First-principles data

Within r2SCAN+rVV10, ZrSnPtS6 (P-31c) is found to have a reciprocal of the direction-averaged inverse hole effective mass of 1.442 m0. Cu4Ag2Al9 (C2/m) (+1.5% uniaxial strain along [010]) was studied in CHGNet 0.3.0 (machine-learned potential), where its atomic volume equals 15.2 A^3/atom. RbKMg2BiSb (Aem2) was studied in HSE06 hybrid DFT (remark: doubtful: it includes the strain energy of another functional's geometry), where its E − E(Imm2 ordering) equals -0.097 meV atom⁻¹. Within DFT-LDA, RbIrF6 (R-3m) is found to have a largest atomic spin magnetic moment of 0.858 μ_B. Within HSEsol, TiZr6Bi (P-3) is found to have a calculated band gap E_g of 0.00 eV. Within r2SCAN+D3(BJ), LiCoCl3 (Cmc21) is found to have an atomic volume of 21.0 A^3/atom. Within r2SCAN meta-GGA, Nb2VSi2 (P4/mbm) is found to have a density ρ of 6.500 g cm⁻³, an avg. NN distance r_NN of 2.483 Å, a cell length a of 6.506 Å, a unit cell dimension c of 3.536 Å and a mean distance between the niobium site and the 6 closest atoms of 2.618 Å. Hf5Ge3 (P63/mcm) (-1.5% biaxial strain in the (0001) plane) was studied in r2SCAN meta-GGA, where its strain perpendicular to the (0001) plane equals 0.691 %.